formula; space group; case; theory; remark; result
amorphous In2O3; -; "In atom (neighbours O at 2.00, 2.05, 2.07 and 2.19 Å; nearest metal In at 3.13 Å; 2.56 Å from the defect) at an O vacancy (charge +2; the missing O was bonded to 4 In; nearest metals In at 2.2 Å, In at 2.6 Å, In at 2.7 Å, In at 2.8 Å and In at 3.6 Å)"; LAK ΔSCF on r2SCAN geometries; "not checked against measurements; a learned potential made the glass; includes a lasting rearrangement of the glass; without the cell's charged background, about 0.2 eV higher per unit of positive charge"; In 3d XPS binding energy shift vs. the mean over In atoms in the defect-free film 0.33 eV
In-Zn-O in the amorphous phase (In:Zn at. ratio 5:1); -; "In atom (with a share of the trapped electrons; neighbours O at 2.13, 2.13, 2.23 and 2.33 Å; nearest metal In at 2.85 Å; 3.5 Å from the defect) at interstitial H (charge -1; as a hydroxyl; nearest metals Zn at 2.5 Å, In at 2.6 Å, In at 2.9 Å, In at 2.9 Å and In at 3.0 Å)"; HSE06 ΔSCF on r2SCAN geometries; "not checked against measurements; a learned potential made the glass; it may ionize in a larger cell; metals trap two of the electrons, and in HSE06 such forms are almost never as stable as charge +1; without the cell's charged background, about 0.2 eV higher per unit of positive charge"; In 3d XPS binding energy shift vs. the mean over In atoms in the defect-free film -0.36 eV
In-Zn-O in the amorphous phase (In:Zn at. ratio 1:1); -; "In atom (with a share of the trapped electrons; neighbours O at 2.15, 2.26, 2.28 and 2.31 Å; nearest metal Zn at 2.63 Å; 3.48 Å from the defect) at interstitial H (charge -1; as a hydroxyl; nearest metals Zn at 2.5 Å, Zn at 2.5 Å, In at 2.6 Å, In at 2.9 Å and In at 3.1 Å)"; HSE06 ΔSCF on r2SCAN geometries; "not checked against measurements; a learned potential made the glass; it may ionize in a larger cell; metals trap two of the electrons, and in HSE06 such forms are almost never as stable as charge +1; includes a lasting rearrangement of the glass; without the cell's charged background, about 0.2 eV higher per unit of positive charge"; In 3d XPS binding energy shift vs. the mean over In atoms in the defect-free film -0.30 eV
amorphous In-Ga-Zn oxide (In:Ga:Zn = 2:3:1); -; "In atom (with a share of the trapped electrons; neighbours O at 2.14, 2.17 and 2.30 Å; nearest metal Zn at 2.74 Å; 1.99 Å from the defect) at an O vacancy with one H 3.0 Å away (charge -1; as H on metal; the missing O was bonded to 2 Ga and 1 Zn; the metals nearest to the vacant site are Zn at 1.8 Å, In at 2.0 Å, In at 2.5 Å, Ga at 3.3 Å and Ga at 3.5 Å)"; LAK ΔSCF on r2SCAN geometries; "not checked against measurements; a learned potential made the glass; metals trap two of the electrons, and in HSE06 such forms are almost never as stable as charge +1; includes a lasting rearrangement of the glass; without the cell's charged background, about 0.2 eV higher per unit of positive charge"; In 3d XPS binding energy shift vs. the mean over In atoms in the defect-free film -0.38 eV
amorphous oxide with a metal composition of In:Ga:Zn = 3:1:2; -; "In atom (with a share of the trapped electrons; neighbours O at 2.18, 2.24 and 2.33 Å; nearest metal Zn at 3.04 Å; 1.95 Å from the defect) at an O vacancy holding one H (charge -1; as H on metal; the missing O was bonded to 3 In; nearest metals In at 1.9 Å, In at 2.2 Å, In at 2.2 Å, Zn at 3.5 Å and Zn at 3.5 Å)"; LAK ΔSCF on r2SCAN geometries; "not checked against measurements; a learned potential made the glass; it may ionize in a larger cell; metals trap two of the electrons, and in HSE06 such forms are almost never as stable as charge +1; includes a lasting rearrangement of the glass; without the cell's charged background, about 0.2 eV higher per unit of positive charge"; In 3d XPS binding energy shift vs. the mean over In atoms in the defect-free film -0.80 eV
amorphous oxide with a metal composition of In:Ga:Zn = 3:2:1; -; "In atom (with a share of the trapped electrons; neighbours O at 2.21, 2.26, 2.34 and 2.54 Å; nearest metal Ga at 3.19 Å; 1.75 Å from the defect) at an O vacancy (charge 0; the missing O was bonded to 1 In, 1 Ga and 1 Zn; nearest metals In at 1.8 Å, Ga at 2.5 Å, Zn at 2.6 Å, Zn at 2.7 Å and In at 3.3 Å)"; r2SCAN ΔSCF; "not checked against measurements; a learned potential made the glass; it may ionize in a larger cell"; In 3d XPS binding energy shift vs. the mean over In atoms in the defect-free film -0.89 eV
diamond-cubic Ge; Fd-3m; Bi on Ge's site next to In on Ge's site, at the measured lattice, charge 0, atom: In with 3 Ge at 2.53 to 2.54 Å and 1 Bi at 2.81 Å, part of the defect; PBEsol ΔSCF on r2SCAN geometries; "such values missed their lab check, which had only other elements; one k-point can split like atoms by about 0.3 eV"; In 3d core-level shift with respect to In_Ge in the -1 charge state 0.41 eV
amorphous oxide with a metal composition of In:Ga:Zn = 4:1:1; -; "In atom (neighbours O at 2.11, 2.15, 2.25, 2.30 and 2.55 Å; H at 1.80 Å; nearest metal In at 3.15 Å; 1.8 Å from the defect) at an O vacancy holding one H (charge -1; as H on metal; the missing O was bonded to 4 In; nearest metals In at 1.9 Å, In at 1.9 Å, In at 2.2 Å, In at 2.7 Å and In at 3.9 Å)"; LAK ΔSCF on r2SCAN geometries; "not checked against measurements; a learned potential made the glass; it may ionize in a larger cell; metals trap two of the electrons, and in HSE06 such forms are almost never as stable as charge +1; without the cell's charged background, about 0.2 eV higher per unit of positive charge"; In 3d XPS binding energy shift vs. the mean over In atoms in the defect-free film -0.11 eV
In-Zn-O in the amorphous phase (In:Zn at. ratio 2:1); -; nearest metal to an H on metal at an O vacancy holding one H (charge +1); LAK ΔSCF on r2SCAN geometries; "not checked against measurements; a learned potential made the glass; without the cell's charged background, about 0.2 eV higher per unit of positive charge; some sites aren't minima in HSE06; some sites include a lasting rearrangement of the glass"; "average In 3d chemical shift at 17 indium sites from the mean indium binding energy in the defect-free film 0.06 eV; In 3d CLS (min. of 17 In sites, site BE minus average In BE in the defect-free film) -0.42 eV; highest In 3d core-level shift among 17 In sites, relative to the mean In 3d binding energy of the defect-free film 0.52 eV; In 3d core-level shift (CLS) from the mean In 3d binding energy of the defect-free film, averaged over the 12 sites with 4 O and 1 H nearest neighbours 0.15 eV; In 3d core-level shift (CLS) from the mean In 3d binding energy of the defect-free film, averaged over the 5 sites with 5 O and 1 H nearest neighbours -0.13 eV"
amorphous oxide with a metal composition of In:Ga:Zn = 5:1:6; -; "In atom (with a share of the trapped electrons; neighbours O at 2.09, 2.09, 2.20 and 2.47 Å; nearest metal Zn at 2.66 Å; 1.92 Å from the defect) at an O vacancy holding one H (charge -1; as H on metal; the missing O was bonded to 2 In and 2 Zn; nearest metals Zn at 1.8 Å, In at 1.9 Å, In at 1.9 Å, Zn at 2.5 Å and Zn at 3.1 Å)"; LAK ΔSCF on r2SCAN geometries; "not checked against measurements; a learned potential made the glass; the structure isn't a minimum in HSE06; metals trap two of the electrons, and in HSE06 such forms are almost never as stable as charge +1; without the cell's charged background, about 0.2 eV higher per unit of positive charge"; In 3d XPS binding energy shift vs. the mean over In atoms in the defect-free film 0.05 eV
amorphous oxide with a metal composition of In:Ga:Zn = 3:1:1; -; "In atom (neighbours O at 2.04, 2.05, 2.09, 2.10 and 2.45 Å; nearest metal Ga at 2.92 Å; 2.27 Å from the defect) at an O vacancy (charge +2; the missing O was bonded to 2 In and 1 Ga; nearest metals Ga at 1.7 Å, In at 2.1 Å, In at 2.3 Å, In at 3.2 Å and Ga at 3.3 Å)"; HSE06 ΔSCF on r2SCAN geometries; "not checked against measurements; a learned potential made the glass; without the cell's charged background, about 0.2 eV higher per unit of positive charge"; In 3d XPS binding energy shift vs. the mean over In atoms in the defect-free film 0.40 eV
amorphous oxide with a metal composition of In:Ga:Zn = 2:1:3; -; "In atom (with a share of the trapped electrons; neighbours O at 2.07 and 2.07 Å; nearest metal Zn at 2.67 Å; 3.11 Å from the defect) at interstitial H (charge -1; as a hydroxyl; nearest metals Ga at 2.3 Å, In at 2.7 Å, Zn at 2.7 Å, In at 2.9 Å and In at 3.0 Å)"; HSE06 ΔSCF on r2SCAN geometries; "not checked against measurements; a learned potential made the glass; the structure isn't a minimum in HSE06; it may ionize in a larger cell; metals trap two of the electrons, and in HSE06 such forms are almost never as stable as charge +1; without the cell's charged background, about 0.2 eV higher per unit of positive charge"; In 3d XPS binding energy shift vs. the mean over In atoms in the defect-free film -0.68 eV
amorphous In-Ga oxide (In:Ga = 1:1); -; "In atom (with a share of the trapped electrons; neighbours O at 2.12, 2.20, 2.25, 2.40 and 2.59 Å; nearest metal In at 2.70 Å; 2.92 Å from the defect) at interstitial H (charge -1; as a hydroxyl; nearest metals Ga at 2.3 Å, Ga at 2.6 Å, In at 2.6 Å, In at 2.9 Å and Ga at 3.1 Å)"; LAK ΔSCF on r2SCAN geometries; "not checked against measurements; a learned potential made the glass; metals trap two of the electrons, and in HSE06 such forms are almost never as stable as charge +1; includes a lasting rearrangement of the glass; without the cell's charged background, about 0.2 eV higher per unit of positive charge"; In 3d XPS binding energy shift vs. the mean over In atoms in the defect-free film -0.04 eV
amorphous InGaZnO₄ cooled from the melt at 3 K/ps; -; metal with a share of the trapped electrons at an O vacancy (charge 0); r2SCAN ΔSCF; "not checked against measurements; a learned potential made the glass; some sites may ionize in a larger cell; some sites include a lasting rearrangement of the glass"; "average In 3d chemical shift at 22 indium sites from the mean indium binding energy in the defect-free film -0.31 eV; In 3d CLS (min. of 22 In sites, site BE minus average In BE in the defect-free film) -0.81 eV; highest In 3d core-level shift among 22 In sites, relative to the mean In 3d binding energy of the defect-free film 0.28 eV; site-to-site variation (1σ) in the In 3d core-level shift across the 22 sites where the atom in question is In 0.29 eV; mean In 3d binding energy of the 4 sites bound to 3 O minus that of all In atoms in the defect-free film -0.20 eV; mean In 3d binding energy of the 9 sites bound to 4 O minus that of all In atoms in the defect-free film -0.30 eV"
amorphous HfO2 on amorphous In2O3; -; "In atom (bonded to 4 O at 2.04 to 2.20 Å and 2 F at 2.30 to 2.37 Å; bonded to the added F; 4.4 Å into the amorphous In2O3 from the interface) at an O vacancy with added 2 F (charge 0; 5.5 Å into the amorphous In2O3 from the interface) in a stack"; r2SCAN ΔSCF on HSE06 geometries; "atoms' shifts narrowly missed their lab check; one small model of the interface; includes a wider rearrangement of the stack"; ΔEB(In 3d) referenced to the average line position inside the a-In₂O₃ layer without the defect 0.27 eV
In-Zn-O in the amorphous phase (In:Zn at. ratio 1:2); -; "In atom (with a share of the trapped electrons; neighbours O at 2.08, 2.19 and 2.26 Å; nearest metal Zn at 2.62 Å; 3.16 Å from the defect) at interstitial H (charge -1; as a hydroxyl; nearest metals Zn at 2.4 Å, Zn at 2.5 Å, Zn at 2.5 Å, Zn at 2.5 Å and In at 3.1 Å)"; LAK ΔSCF on r2SCAN geometries; "not checked against measurements; a learned potential made the glass; it may ionize in a larger cell; metals trap two of the electrons, and in HSE06 such forms are almost never as stable as charge +1; includes a lasting rearrangement of the glass; without the cell's charged background, about 0.2 eV higher per unit of positive charge"; In 3d XPS binding energy shift vs. the mean over In atoms in the defect-free film -0.53 eV
a-SiO₂-coated a-InGaZnO₄; -; "In atom (bonded to 4 O at 2.12 to 2.16 Å and 1 S at 2.48 Å; bonded to the added S; 0.8 Å into the amorphous InGaZnO4 from the interface) at an O vacancy with added S (charge 0; 1.5 Å into the amorphous InGaZnO4 from the interface) in a stack"; PBEsol ΔSCF on HSE06 geometries; "atoms' shifts narrowly missed their lab check; one small model of the interface"; "ΔEB(In 3d) referenced to the average line position inside the a-InGaZnO₄ layer without the defect 0.93 eV; In 3d core-level shift in the initial-state approximation, relative to the average for atoms inside the amorphous InGaZnO₄ in the absence of the defect 0.95 eV; final-state term in ΔEB(In 3d), taking the interior mean of the defect-free amorphous InGaZnO₄ as zero -0.02 eV"
overlayer of HfO₂ on (001)-oriented InP terminated by indium atoms; -; "In atom (bonded to 2 O at 2.06 to 2.32 Å and 2 P at 2.52 to 2.55 Å; 2.6 Å from the defect's centre; 0.8 Å into the InP from the interface) at interstitial H (charge +1; at the interface) in a stack"; HSE06 ΔSCF; "atoms' shifts narrowly missed their lab check; one small model of the interface"; XPS binding-energy shift of In 3d from the same atom's defect-free value 0.38 eV